DFT results

N_ad on Al$_{3}$Ta(110) (Al termination), the most weakly bound atom of an adsorbed layer of 4.3 N atoms/nm² (3 per cell), with the others left on the surface, most stable site by rev-vdW-DF2 → lowest of the three N normal-mode frequencies in a rigid host 403 1/cm, ν$_{mid}$(N) (middle of 3 modes, fixed host) 512 1/cm, N vibrational frequency (highest of three modes, frozen lattice) 597 1/cm